Computed values

## Sc2AlN3 in No. 164, -1.5% isotropic strain within the (0001) plane
HSE06 hybrid DFT results
computed band gap Eg: 1.4 eV

## Zr2TaNbO8F2 in P2, +0.75% biaxial strain in the (001) plane
HSE06 hybrid DFT results
remark: without LO-TO splitting
highest Γ-point phonon frequency: 918 cm-1

## Co2ZnSi in No. 65
HISS results
average DOS within approximately ±0.4 eV of the Fermi level: 0.319 states/eV per atom

## VIr3 in Pm-3m, +3% uniaxial strain along [001], other dimensions held
HSE06 hybrid DFT results
lowest optical-branch frequency at the BZ center (negative for an imaginary mode): 56.45 cm-1

## CuMn2InS4 in No. 121, in the CuMn2InSe4 lattice
r2SCAN meta-GGA results
highest spin moment of any atom: 4.458 μB

## Ca2Cu2PAs in No. 187
BEEF-vdW results
E_form: -0.8 eV atom⁻¹

## CrAu5 in No. 65
r2SCAN meta-GGA results
magnetic moment: 0.0 Bohr magnetons per atom

## MgSnZn2Te4 in No. 82
r2SCAN+rVV10+SOC results
hole effective mass mh* harmonically averaged over directions: 0.557 m_e